First-principles data

The (10-10) surface of Ti3Rh4Au (R-3m) (3.8 Å film) was studied in GGA-PBEsol, where its surface formation energy equals 2.2 J/m².
Within HSE, a (11-20) slab of AgSr2O2Br (R-3m) (6.0 Å film) is found to have a surface formation energy of 0.6 J/m².
A neutral B interstitial in MgAgSn (I4/mmm) (30-atom cell) was studied in DFT-LDA, where its near-Fermi-level density of states (DOS, window half-width ≈ 0.4 eV) equals 0.358 states/eV per atom.
Within r²SCAN, a (100) slab of SnZn2Ag2 (P4/mbm) (3.9 Å film) (remark: doubtful) is found to have a vacuum work function of 4.0 eV.
In3Y6O2 (I4/mmm) was studied in r²SCAN, where its formation energy equals -1.5 eV per atom.
Within r²SCAN, MnGa2S3Te (P1) is found to have a cell length a of 5.561 angstrom, a b-axis length of 5.760 angstrom and a unit-cell parameter c of 6.502 angstrom.
In2AlSi3C3N3 (P31m) was studied in r²SCAN, where its electron effective mass equals 0.29 m_0.
W2NbZrN4 (P-6m2) was studied in MACE-MPA-0 (machine-learned potential) (remark: doubtful: it relaxed to a cell whose proportions differ from the given one's by over 8%), where its c44 equals 112.3 GPa, its Poisson's ratio (Voigt–Reuss–Hill average) equals 0.356, its polycrystalline longitudinal elastic wave velocity vl equals 5.438 km/s, its vt (polycrystal) equals 2.571 km/s and its elastic Debye temperature θD equals 389.3 K.
Within HSE, Mo_Al (next to 6 Al and 6 Co) in Al5Co2 (P6_3/mmc) (1 in 20) is found to have a substitutional energy of 2.0 eV.
A (11-20) slab of ilmenite-type ZnSiO3 (9.5 Å film) was studied in r2SCAN+D3(BJ)-ATM, where its calculated Eg^dir equals 3.587 eV.
Within HSE, neutral K_i in VBaKF6 (P3m1) (27-atom cell, from the pure elements) (remark: doubtful: it includes the strain energy of another functional's geometry) is found to have a formation enthalpy of 2.3 eV.
Ga_Al (site 1 of 2) in Al2B4N5As (Cm) (1 in 8) was studied in HSE, where its calculated largest energy gap near the Fermi level equals 0.631 eV and its calculated HOMO-LUMO gap equals 0.631 eV.
Within r²SCAN, a neutral Ni vacancy (5-fold site) in CeNi2As2 (P4/nmm) (30-atom cell, from the pure elements) (remark: doubtful: the cell isn't fully relaxed) is found to have a formation enthalpy of 0.2 eV.
A neutral Te-on-Sn antisite in SnGeTe3 (P-31m) (30-atom cell) was studied in r2SCAN+rVV10, where its average outward relaxation of the first-neighbor shell around the defect equals -0.001 angstrom and its largest atomic shift in the host crystal equals 0.073 angstrom.
Ta_Ti in L12 Al3Ti (1 in 8) was studied in r2SCAN+SOC, where its near-Fermi-level density of states (DOS, window half-width ≈ 0.4 eV) equals 0.520 states/eV per atom.
Within r2SCAN+SOC, a (11-20) slab of ordered Mg0.4Zn0.6S0.6Te0.4 (R3m) (8.2 Å film) (remark: doubtful: it includes the strain energy of another functional's geometry) is found to have a surface formation energy of 0.4 J/m².